DFT (r2SCAN) gives pyrochlore Lu2V2O7 (Fd-3m) (bands: r2scan) a width W of the frontier d bands of 1.34 eV, a strongest hopping in the frontier d bands of 0.186 eV and a spread of the frontier d orbitals' levels of 0.31 eV.